Computed values

[r2SCAN+rVV10//rev-vdW-DF2] atomic phosphorus on Ni-terminated delta-Ni₂Si(100) (axes b < a < c), slab area 1.05 × 10⁻¹⁴ cm² per cell (remark: not checked against measurements): mean reaction energy per adsorbate for forming the adlayer from PH₃(g) and H₂(g), at 1.0 nm⁻² = -1.37 eV, mean reaction energy per adsorbate for forming the adlayer from PH₃(g) and H₂(g), at 3.8 nm⁻² = -1.24 eV, mean reaction energy per adsorbate for forming the adlayer from PH₃(g) and H₂(g), at 5.7 nm⁻² = -1.14 eV, mean reaction energy per adsorbate for forming the adlayer from PH₃(g) and H₂(g), at 7.6 nm⁻² = -1.00 eV, mean reaction energy per adsorbate for forming the adlayer from PH₃(g) and H₂(g), at 9.6 nm⁻² = -0.90 eV, mean reaction energy per adsorbate for forming the adlayer from PH₃(g) and H₂(g), at 13.4 nm⁻² = -0.66 eV
[optB88-vdW//rev-vdW-DF2] SiCl/NiSi(111), Ni/Si-terminated surface, slab area 1.16 × 10⁻¹⁴ cm² per cell (remark: not checked against measurements; at best metastable in rev-vdW-DF2): average formation energy ΔE_form per adsorbed species at 10.4 adsorbates/nm², with gaseous SiH₄, HCl and H₂ as references = -0.87 eV
[rev-vdW-DF2] NH(ads) layer on C49-TiSi₂(021) (Si-term., a < c < b), slab area 1.36 × 10⁻¹⁴ cm² per cell (remark: not checked against measurements; the surface itself rearranges): mean reaction energy per adsorbate for forming the adlayer from NH₃(g) and H₂(g), at 14.7 nm⁻² = -0.50 eV, mean reaction energy per adsorbate for forming the adlayer from NH₃(g) and H₂(g), at 15.5 nm⁻² = -0.45 eV
[optB88-vdW//rev-vdW-DF2] F-covered TaSi₂(101̄2) surface with Si termination (atomic F adlayer), slab area 1.53 × 10⁻¹⁴ cm² per cell (remark: not checked against measurements; the surface itself rearranges; at best metastable in rev-vdW-DF2; lies above a mixture of thinner and denser layers in rev-vdW-DF2): mean reaction energy per adsorbate for forming the adlayer from F₂(g), at 13.8 nm⁻² = -3.93 eV
[optB88-vdW//rev-vdW-DF2] adsorbed CH on the (111) surface of rhodium, slab area 1.01 × 10⁻¹⁴ cm² per cell: mean reaction energy per adsorbate for forming the adlayer from CH₄(g) and H₂(g), at 13.9 nm⁻² = 1.26 eV, mean reaction energy per adsorbate for forming the adlayer from CH₄(g) and H₂(g), at 15.9 nm⁻² = 1.43 eV
[r2SCAN+rVV10//rev-vdW-DF2] an adlayer of NH on Si-terminated CoSi2(111), 1.12 nm² cell (remark: not checked against measurements; the surface itself rearranges): mean reaction energy per adsorbate for forming the adlayer from NH₃(g) and H₂(g), at 3.6 nm⁻² = -0.13 eV, mean reaction energy per adsorbate for forming the adlayer from NH₃(g) and H₂(g), at 9.9 nm⁻² = -0.04 eV, mean reaction energy per adsorbate for forming the adlayer from NH₃(g) and H₂(g), at 10.8 nm⁻² = -0.01 eV, mean reaction energy per adsorbate for forming the adlayer from NH₃(g) and H₂(g), at 11.7 nm⁻² = 0.00 eV, mean reaction energy per adsorbate for forming the adlayer from NH₃(g) and H₂(g), at 15.2 nm⁻² = 0.07 eV
[optB88-vdW//rev-vdW-DF2] adlayer of RuCp on Ru(0001), slab area 1.59 × 10⁻¹⁴ cm² per cell (remark: not checked against measurements): average formation energy per adsorbate with respect to solid Ru, CH₄ gas and H₂ gas, 4.4 adsorbates/nm² = 5.17 eV
[rev-vdW-DF2] layer of adsorbed C5H7O2 on an Ir(211) slab, 1.82 nm² cell, acac: acetylacetonate (remark: not checked against measurements): average formation energy ΔE_form per adsorbed species at 0.5 adsorbates/nm², with gaseous CH₄, H₂O and H₂ as references = 3.16 eV, average formation energy ΔE_form per adsorbed species at 1.1 adsorbates/nm², with gaseous CH₄, H₂O and H₂ as references = 3.20 eV, average formation energy ΔE_form per adsorbed species at 1.6 adsorbates/nm², with gaseous CH₄, H₂O and H₂ as references = 3.34 eV, average formation energy ΔE_form per adsorbed species at 2.2 adsorbates/nm², with gaseous CH₄, H₂O and H₂ as references = 3.37 eV, average formation energy ΔE_form per adsorbed species at 2.7 adsorbates/nm², with gaseous CH₄, H₂O and H₂ as references = 3.74 eV, average formation energy ΔE_form per adsorbed species at 4.4 adsorbates/nm², with gaseous CH₄, H₂O and H₂ as references = 4.53 eV